LAK on r2SCAN geometries gives a Ga atom (bonded to 5 O at 1.84 to 1.99 Å) in indium gallium oxide (amorphous, 1 In per 5 Ga) (melt-quench model no. 7, without defects) (remark: such values missed their lab check; a learned potential made the glass) a quadrupole coupling C_Q of ⁷¹Ga of -10.7 MHz.
HSE06 on r2SCAN geometries gives a Ga atom (bonded to 5 O; 3.05 Å from the defect) at an O vacancy holding two H (charge +2; as one H on metal and a hydroxyl; the missing O was bonded to 3 Ga; nearest metals Ga at 2.0 Å, Ga at 2.1 Å, Ga at 2.3 Å, Ga at 2.8 Å and Ga at 3.1 Å) in indium gallium oxide (amorphous, 1 In per 2 Ga) (remark: such values missed their lab check; a learned potential made the glass) a quadrupole coupling C_Q of ⁷¹Ga of -11.2 MHz.
LAK on r2SCAN geometries predicts that a Ga atom (with a share of the trapped electrons; neighbours O at 1.95, 1.97, 1.99 and 2.04 Å; nearest metal Ga at 2.44 Å; 2.59 Å from the defect) at interstitial H (charge -1; as a hydroxyl; nearest metals Ga at 2.4 Å, Ga at 2.6 Å, Ga at 3.0 Å, Ga at 3.4 Å and Ga at 3.4 Å) in amorphous Ga2O3 (remark: such values missed their lab check; a learned potential made the glass; metals trap two of the electrons; includes a lasting rearrangement of the glass) has a quadrupole coupling C_Q of ⁷¹Ga of -28.9 MHz and a field-gradient asymmetry η of 0.60.
r2SCAN gives a Ga atom (bonded to 4 O; 2.53 Å from the defect) at an O vacancy (charge +2; the missing O was bonded to 3 Ga; nearest metals Ga at 2.5 Å, Ga at 3.3 Å, Zn at 3.3 Å, Zn at 3.4 Å and Ga at 3.5 Å) in amorphous Ga-Zn oxide (Ga:Zn = 2:1) (remark: such values missed their lab check; a learned potential made the glass; includes a lasting rearrangement of the glass) a quadrupole coupling C_Q of ⁷¹Ga of 32.9 MHz and a field-gradient asymmetry η of 0.46.